Calculated properties

With rev-vdW-DF2, we obtain for H2O2 on Rh(111) with 1.3 hfac nm⁻² preadsorbed (1.57 nm² cell, hfac: hexafluoroacetylacetonate) (remark: an adsorbed state may be short-lived) a d_min(O–Rh), adsorbate O to surface Rh of 2.13 Å, a largest O-H bond length inside the adsorbate of 1.02 Å and an O–O bond distance in the adsorbate of 1.49 Å.